Calculations on Hf5MoSi4 (P4/m) with r²SCAN yield an elastic constant C11 of 335 GPa, an elastic constant C12 of 81.6 GPa, an elastic constant C13 of 106 GPa, an elastic constant C33 of 241 GPa, an elastic constant C44 of 136 GPa and an elastic constant C66 of 106 GPa.
Calculations on In2ZnAg4 (#12) with r²SCAN yield a 4d-projected local density of states at the Fermi level per eV per silver atom of 0.041, a 3d-projected local density of states at the Fermi level per eV per zinc atom of 0.005, a 5s-projected local density of states at the Fermi level per eV per indium atom of 0.11 and a 5p-projected local density of states at the Fermi level per eV per indium atom of 0.42.
With r²SCAN+rVV10, we obtain for rock-salt lanthanum monoselenide (#225) a shear modulus G of 34.0 GPa, a Young's modulus of 88.9 GPa, a Poisson ratio (ν) of 0.31, a crystal density of 6.44 g/cc, a bulk modulus (K) of 76.2 GPa and an A^U of 3.9. When LaSe (Fm-3m) is measured, the bulk modulus is 74 GPa.
Calculations on Ir4Ca2Ge3As (#115) with r²SCAN yield a K_0 of 149 GPa.
With r²SCAN+rVV10 shifted to the HSE06 gap, we obtain for C4H5N5O2 (#14) a refractive index at 589 nm in a direction 19° from the a axis of 1.53, a refractive index along the b axis at 589 nm of 1.81 and an index of refraction at 589 nm for light polarized 11° from the c-axis of 1.93.
With r²SCAN, we obtain for In12GeBi3 (#123) a 5s-projected local density of states at the Fermi level per eV per indium atom of 0.15, a 5p-projected local density of states at the Fermi level per eV per indium atom of 0.27, a 4s-projected local density of states at the Fermi level per eV per germanium atom of 0.053, a 4p-projected local density of states at the Fermi level per eV per germanium atom of 0.68, a 6s-projected local density of states at the Fermi level per eV per bismuth atom of 0.047 and a 6p-projected local density of states at the Fermi level per eV per bismuth atom of 0.57.
Calculations on InZrCu2 (#194) with r²SCAN yield an electric field gradient (EFG) V_zz at copper nuclei of -1.18 ×10²¹ V/m², a quadrupole asymmetry parameter for copper of 0.00, a Cu NQCC (absolute value) of 6.25 MHz, a highest Cu NQR frequency of 3.13 MHz, an electric field gradient (EFG) V_zz at zirconium nuclei of -1.67 ×10²¹ V/m² and a quadrupole asymmetry parameter for zirconium of 0.00.
With r²SCAN, we obtain for 119Sn Mössbauer spectroscopy of L21 SnZrCo2 a Sn Mössbauer isomer shift with respect to CaSnO3 or SnO2 of 1.21 mm/s and a nuclear quadrupole splitting of Sn of 0.00 mm/s.
Calculations on HfZr2O (Pnna) with r²SCAN yield an elastic constant C11 of 274 GPa, an elastic constant C12 of 81.5 GPa, an elastic constant C13 of 79.6 GPa, an elastic constant C22 of 279 GPa, an elastic constant C23 of 85.6 GPa and an elastic constant C33 of 266 GPa.
With r²SCAN, we obtain for IrRu5Nb2 (#55) an Im ε_inter at ħω = 0.5 eV of 97, an Im ε_inter at ħω = 0.75 eV of 52, an Im ε_inter at ħω = 1 eV of 52, an Im ε_inter at ħω = 1.25 eV of 36, an Im ε_inter at ħω = 1.5 eV of 25 and an Im ε_inter at ħω = 2 eV of 30.
With GW (G0W0@r²SCAN), we obtain for CsCl-type barium monotelluride a computed minimum vertical gap between the valence and conduction bands of 2.22 eV, a Z_VBM of 0.78, a QP renormalization factor Z_CBM of 0.80, a computed fundamental gap including spin–orbit effects of 1.92 eV and a computed E_g^dir (with SOC) of 2.05 eV.
With r²SCAN, we obtain for Rb2Cd3(SO4)3(OH)2·2H2O (#36) a S 3p PDOS per atom integrated over occupied states of 1.2, a band center ε_3p − E_VBM of occupied S states of -6.06 eV, an O 2p PDOS per atom integrated over occupied states of 5.0 and a band center ε_2p − E_VBM of occupied O states of -2.97 eV.
Calculations on Pt3Ni4V2 (#12) with r²SCAN yield a DOS(E_F) of 0.78 per eV per atom.
With r²SCAN, we obtain for LaIr2Ge2 (I4/mmm) a mean Bader atomic volume of lanthanum of 20.7 Å^3, a mean Bader atomic volume of iridium of 20.6 Å^3 and a mean Bader atomic volume of germanium of 15.8 Å^3.
Calculations on C4H12N6O3 (#2) with r²SCAN+rVV10 yield an avg. Bader charge (C) of 1.04 e, an avg. Bader charge (H) of 0.28 e, an avg. Bader charge (O) of -0.59 e and an avg. Bader charge (N) of -0.95 e.
With r²SCAN, we obtain for Pt2HfScCa (#119) a shortest Pt–Pt bond length of 2.62 Å, a shortest Hf–Pt distance of 2.68 Å, a shortest Sc–Pt distance of 2.68 Å and a shortest Ca–Pt distance of 3.45 Å.
With r²SCAN+rVV10, we obtain for Al2Te3 (Cc) a shortest Al–Te distance of 2.54 Å.
Calculations on Ti2TaW2Mo4 (C2/m) with r²SCAN yield a 3d-projected local density of states at the Fermi level per eV per titanium atom of 0.77, a 5d-projected local density of states at the Fermi level per eV per tantalum atom of 0.41, a 5d-projected local density of states at the Fermi level per eV per tungsten atom of 0.53 and a 4d-projected local density of states at the Fermi level per eV per molybdenum atom of 0.56.
Calculations on Cu2PdSe4 (Imma) with r²SCAN yield a reflectance (λ = 450 nm) of 52 %, a reflectance (λ = 550 nm) of 58 %, a reflectance (λ = 633 nm) of 57 % and a reflectance (λ = 650 nm) of 57 %.
Calculations on Co2Hf4AsP (#6) with r²SCAN yield a 5d-projected local density of states at the Fermi level per eV per hafnium atom of 0.60, a 3d-projected local density of states at the Fermi level per eV per cobalt atom of 0.70, a 4s-projected local density of states at the Fermi level per eV per arsenic atom of 0.010, a 4p-projected local density of states at the Fermi level per eV per arsenic atom of 0.16 and a 3p-projected local density of states at the Fermi level per eV per phosphorus atom of 0.14.
With r²SCAN, we obtain for Ga4Pd2Sr3 (#12) a reflectance (λ = 450 nm) of 52 %, a reflectance (λ = 550 nm) of 62 %, a reflectance (λ = 633 nm) of 65 % and a reflectance (λ = 650 nm) of 66 %.
Calculations on C7H5KOS (C2/c) with r²SCAN+rVV10 yield an elastic constant C11 of 30.1 GPa, an elastic constant C12 of 10.1 GPa, an elastic constant C13 of 8.6 GPa, an elastic constant C22 of 21.2 GPa, an elastic constant C23 of 10.3 GPa and an elastic constant C33 of 26.7 GPa.
With r²SCAN, we obtain for Sn2CuNiY (#119) a 4d-projected local density of states at the Fermi level per eV per yttrium atom of 0.61, a 3d-projected local density of states at the Fermi level per eV per nickel atom of 0.50, a 3d-projected local density of states at the Fermi level per eV per copper atom of 0.092, a 5s-projected local density of states at the Fermi level per eV per tin atom of 0.038 and a 5p-projected local density of states at the Fermi level per eV per tin atom of 0.25.
Calculations on VRhPdS4 (#74) with HSE06 yield a computed band-gap energy of 0.00 eV.
Calculations on Gd3IrGa2AlGe2 (Amm2) with r²SCAN yield a shortest Ir–Al distance of 2.61 Å, a shortest Ir–Ga distance of 2.67 Å, a shortest Al–Ge distance of 2.77 Å and a shortest Gd–Ir distance of 2.88 Å.
With r²SCAN, we obtain for CaAgAl4 (Cmcm) a computed band-gap energy of 0.00 eV.
Calculations on PtTi6N4 (Cmcm) with r²SCAN yield a perceptual lightness L* of 78, a redness (a*) of 2, a CIE 1976 b* coordinate of 3 and a CIELAB chroma C* of 3.
Calculations on TiFeBiPbO6 (#44) with r²SCAN+U yield an electric field gradient (EFG) V_zz at iron nuclei of -4.13 ×10²¹ V/m², a quadrupole asymmetry parameter for iron of 0.43, an electric field gradient (EFG) V_zz at titanium nuclei of -1.28 ×10²¹ V/m², a quadrupole asymmetry parameter for titanium of 0.66, a Ti NQCC (absolute value) of 7.63 MHz and a highest Ti NQR frequency of 1.56 MHz.
Calculations on Bi2PtFeZr2 (#122) with r²SCAN yield a magnetization M of 0.00 μB/atom.
With r²SCAN shifted to the HSE06 gap, we obtain for PdCaBaO3 (#12) a n_∞ of 2.22, an optical dielectric constant of 4.93, a refractive index at 589 nm of 2.33, a birefringence in the long-wavelength limit of 0.223, a double refraction for 589 nm light of 0.296 and a direct absorption onset at α = 1 μm⁻¹ of 3.00 eV.
Calculations on MnS5F (#1) with r²SCAN+rVV10 yield a d ln μ/d ln V of the magnetic moment μ of 0.17 and a bulk modulus (K) of 24.6 GPa.
With r²SCAN+U, we obtain for CrCuNaCl6 (#5) a ΔE_hull of 27 meV/atom and a crystal density of 2.87 g/cc.